crystal	system	method	remark	Zn 1s XPS binding energy shift (initial-state approximation) referenced to the mean of all Zn sites in the defect-free film [eV]	initial-state zinc 1s core-electron binding energy minus that of the same atom without the defect [eV]
amorphous Ga-Zn-O with Ga:Zn = 1:2	Zn atom (bonded to 4 O; 3.52 Å from the defect) at an O vacancy holding two H (charge +2; as one H on metal and a hydroxyl; the missing O was bonded to 1 Ga and 3 Zn; nearest metals Ga at 1.7 Å, Zn at 2.1 Å, Zn at 2.3 Å, Zn at 2.9 Å and Ga at 3.4 Å)	DFT (r2SCAN)	not checked against measurements; a learned potential made the glass; without the cell's charged background, about 0.2 eV higher per unit of positive charge; with the core hole its sign may differ	0.00	0.04
amorphous Ga-Zn-O with Ga:Zn = 1:1	Zn atom (bonded to 4 O; 3.69 Å from the defect) at an O vacancy (charge 0; the missing O was bonded to 3 Ga; nearest metals Ga at 1.5 Å, Ga at 1.9 Å, Ga at 2.1 Å, Zn at 3.2 Å and Zn at 3.6 Å)	DFT (r2SCAN)	not checked against measurements; a learned potential made the glass; includes a lasting rearrangement of the glass; with the core hole its sign may differ	0.07	-0.09
amorphous In-Zn-O with In:Zn = 1:2	Zn atom (bonded to 4 O; 2.63 Å from the defect) at interstitial H (charge -1; as a hydroxyl; nearest metals Zn at 2.2 Å, In at 2.5 Å, Zn at 2.5 Å, Zn at 2.6 Å and Zn at 2.7 Å)	DFT (r2SCAN)	not checked against measurements; a learned potential made the glass; it may ionize in a larger cell; metals trap two of the electrons, and in HSE06 such forms are almost never as stable as charge +1; includes a lasting rearrangement of the glass; without the cell's charged background, about 0.2 eV higher per unit of positive charge; with the core hole its sign may differ	0.09	0.09
amorphous In-Zn-O with In:Zn = 1:3	Zn atom (bonded to 4 O; 2.33 Å from the defect) at interstitial H (charge +1; as a hydroxyl; nearest metals Zn at 2.3 Å, Zn at 2.5 Å, Zn at 2.5 Å, Zn at 2.5 Å and In at 2.6 Å)	DFT (r2SCAN)	not checked against measurements; a learned potential made the glass; without the cell's charged background, about 0.2 eV higher per unit of positive charge; with the core hole its sign may differ	0.21	0.59